Computed values

BaVBiO6 [P312, #149] by r²SCAN -> cell volume per atom 15.7 Å3/atom